DFT results

| Formula | System | Method | Remark | Result |
|---|---|---|---|---|
| bare W(110) | reaction [C4H10Si]H* + Hf(NMe2)4 → [C4H10Si]Hf(NMe2)3* + HNMe2 (Hf(NMe2)4 = tetrakis(dimethylamido)hafnium) at a full inhibitor layer of butylsilane (bound by SiH3(nBu) → SiC4H11* + ½ H2; 4.7 per nm²), 1.48 nm² cell | rev-vdW-DF2//r2SCAN+rVV10 | not checked against measurements; from a constrained structure, not a true saddle | transition-state energy (relative to the separated reactants) 4.68 eV; activation barrier (from the adsorbed state) 5.22 eV |
| amorphous Ta2O5 film surface with an areal OH density of 4.7/nm² | reaction O-H* + Mo(MeCp)(CO)2(NO) → O-Mo(CO)2(NO)* + MeCpH (Mo(MeCp)(CO)2(NO) = dicarbonyl(methylcyclopentadienyl)(nitrosyl)molybdenum), cell footprint 1.27 nm² | HSE06-D3(BJ)//r2SCAN+rVV10 | r2SCAN+rVV10 missed its lab check on barriers; one patch of a glass that a learned potential made; the slab has a lower form | activation barrier (from the adsorbed state) 1.45 eV; transition-state energy (relative to the separated reactants) -0.08 eV |
| TiN(111) fully covered by F atoms sitting where the next N layer would be | tricarbonyl(2,3-dimethylbutadiene)ruthenium adsorbed, cell footprint 0.93 nm² | transition-state theory on r2SCAN+rVV10 | not checked against measurements | log10 of the rate constant of molecular desorption in s⁻¹ (150 °C) 12.0 |
| amorphous HfO2 with a surface F density of 6.7 nm⁻² | reaction [C2H6N]* + MoO2Cl2 → Cl* + [C2H6N]MoO2Cl at a full inhibitor layer of (dimethylamino)trimethylsilane (bound by SiMe3(NMe2) + F* → C2H6N* + SiC3H9F; 2.5 per nm²), cell footprint 1.19 nm² | rev-vdW-DF2//r2SCAN+rVV10 | not checked against measurements; from a constrained structure, not a true saddle; one patch of a glass that a learned potential made; the slab has a lower form | transition-state energy (relative to the separated reactants) 0.11 eV; activation barrier (from the adsorbed state) 1.11 eV |
| clean (111) surface of copper | reaction HfCp(NMe2)3 → Hf(C5H5)(NMe2)2* + NMe2* (HfCp(NMe2)3 = (cyclopentadienyl)tris(dimethylamido)hafnium) at a full inhibitor layer of isopropanol (bound by iPrOH → C3H7O* + ½ H2; 3.4 per nm²), lateral cell area 1.48 nm², under 10 Pa of gas | transition-state theory on optB88-vdW//r2SCAN+rVV10 | not checked against measurements; the inhibitors move aside, over an unknown barrier; the product can fall back, so it assumes a further step that takes 1 s; with estimated vibrations | log10 of the net rate per site in s⁻¹, ignoring competing reactions (150 °C) -32.9; log10 of the net rate per site in s⁻¹, ignoring competing reactions (250 °C) -29.9; log10 of the net rate per site in s⁻¹, ignoring competing reactions (350 °C) -27.8 |
| clean (0001) surface of ruthenium | bis(acetylacetonato)dicarbonylruthenium adsorbed on a full inhibitor layer of acetylacetone (enol) (bound by Hacac → C5H7O2* + ½ H2; 2.5 per nm²), lateral cell area 1.57 nm², under 10 Pa of gas | transition-state theory on optB88-vdW//r2SCAN+rVV10 | not checked against measurements; the adsorbed precursor has a lower state, perhaps behind a barrier; the inhibitors move aside, over an unknown barrier; with estimated vibrations | log10 of the equilibrium fractional coverage by the intact molecule, ignoring reactions (250 °C) -6.4 |
| bare NiAl(110) slab | tetrakis(tert-butoxo)hafnium adsorbed, lateral cell area 0.92 nm², under 10 Pa of gas | transition-state theory on optB88-vdW//r2SCAN+rVV10 | not checked against measurements; crowded by its periodic images | log10 of the equilibrium fractional coverage by the intact molecule, ignoring reactions (250 °C) -1.1 |
| amorphous Si3N4 film surface with NH2 and NH site densities of 4.3 and 4.3 nm⁻², respectively | tricarbonyl(trimethylenemethane)ruthenium adsorbed on a full inhibitor layer of pinacolborane (bound by HBpin + H* → BC6H12O2* + H2; 1.7 per nm²), less one molecule per cell,, cell footprint 1.16 nm² | transition-state theory on optB88-vdW//r2SCAN+rVV10 | not checked against measurements; one patch of a glass that a learned potential made; the slab has a lower form; with estimated vibrations | Arrhenius activation energy of molecular desorption (250 °C) 0.86 eV; log10 of the rate constant of molecular desorption in s⁻¹ (150 °C) 7.3; log10 of the rate constant of molecular desorption in s⁻¹ (250 °C) 9.3; log10 of the rate constant of molecular desorption in s⁻¹ (350 °C) 10.6 |
| clean (110) surface of molybdenum | Mo(CO)6 adsorbed on a full inhibitor layer of 1,2,4-triazole (bound by triazole → C2H3N3*; 2.6 per nm²), less one molecule per cell,, cell footprint 1.54 nm² | r2SCAN+rVV10 | not checked against measurements; the adsorbed molecule has taken so much charge that it has all but reacted | molecular adsorption energy (negative if bound) -4.20 eV |
| amorphous Al2O3 film surface with an areal OH density of 7.2/nm² | (cyclopentadienyl)indium adsorbed on a full inhibitor layer of (dimethylamino)trimethylsilane (bound by SiMe3(NMe2) + H* → SiC3H9* + C2H7N; 2.7 per nm²), cell footprint 1.11 nm² | transition-state theory on optB88-vdW//r2SCAN+rVV10 | not checked against measurements; one patch of a glass that a learned potential made; the slab has a lower form; with estimated vibrations | Arrhenius activation energy of molecular desorption (250 °C) 0.62 eV; log10 of the rate constant of molecular desorption in s⁻¹ (150 °C) 8.7; log10 of the rate constant of molecular desorption in s⁻¹ (250 °C) 10.2; log10 of the rate constant of molecular desorption in s⁻¹ (350 °C) 11.1 |
| amorphous MoO3 with 4.1 OH/nm² (model of the native oxide on Mo) | reaction O-[C4H12NSi]* + MoCl5 → O-MoCl4* + [C4H12NSi]Cl at a full inhibitor layer of bis(dimethylamino)dimethylsilane (bound by SiMe2(NMe2)2 + H* → SiC4H12N* + C2H7N; 2.0 per nm²), less one molecule per cell,, lateral cell area 1.46 nm², under 10 Pa of gas | transition-state theory on rev-vdW-DF2//r2SCAN+rVV10 | not checked against measurements; an unconfirmed saddle; one patch of a glass that a learned potential made; with estimated vibrations | log10 of the net rate per site in s⁻¹, ignoring competing reactions (250 °C) -4.6; log10 of the net rate per site in s⁻¹, ignoring competing reactions (400 °C) -3.7; log10 of the net rate per site in s⁻¹, ignoring competing reactions (550 °C) -3.0 |
| bare cubic-phase TaN(100) with a distortion | acetylacetone (enol) adsorbed, lateral cell area 1.54 nm², under 10 Pa of gas | transition-state theory on r2SCAN+rVV10 | not checked against measurements; a structure isn't fully relaxed; the ideal slab's distortion is peculiar to this cell | log10 of the equilibrium fractional coverage by the intact molecule, ignoring reactions (250 °C) 0.0 |